| crystal | space group | system | theory | remark | result |
|---|---|---|---|---|---|
| Mo/1H-WSe$_2$ free-standing monolayer with a four-Se vacancy cluster made of two adjacent empty columns (one Mo atom) | - | - | RPBE on r2SCAN+rVV10 geometries | the same calculation in r2SCAN+rVV10 missed its lab check | adsorption energy at the most stable site, relative to the isolated atom (positive = bound) 4.06 eV; relative energy of the permeation transition state (reference: isolated atom) -2.74 eV; ΔE at the most stable site, relative to an adatom on the defect-free sheet -3.81 eV; ΔE$_{TS}$ for passing through the sheet (ref. adatom on pristine sheet) -2.49 eV |
| Cu | Fm$\bar{3}$m, cubic | Al_Cu-H_i pair, separated by 2.03 Å, 4 host atoms adjacent to both, 5 Cu around H, 108-site supercell | RPBE on rescaled r2SCAN geometries | not checked against measurements | binding energy of the complex (positive if association is favoured) -0.168 eV |
| Sb atom adsorbed on divacancy-defective free-standing graphene | - | - | HSE06+rVV10 on r2SCAN+rVV10 geometries | the same calculation in r2SCAN+rVV10 missed its lab check | adsorption energy at the most stable site, relative to the isolated atom (positive = bound) 4.37 eV; relative energy of the permeation transition state (reference: isolated atom) -3.59 eV; ΔE at the most stable site, relative to an adatom on the defect-free sheet -4.18 eV; ΔE$_{TS}$ for passing through the sheet (ref. adatom on pristine sheet) -3.40 eV |
| Ta/1T-PtSe$_2$ monolayer with one upper-face Se monovacancy (one Ta atom, no substrate) | - | - | r2SCAN+rVV10 | this method missed its lab check; a lower state that displaces an atom of the sheet isn't counted; a site away from the opening is lower | adsorption energy at the most stable site, relative to the isolated atom (positive = bound) 7.87 eV; energy relative to bulk Ta at its deepest site 0.43 eV |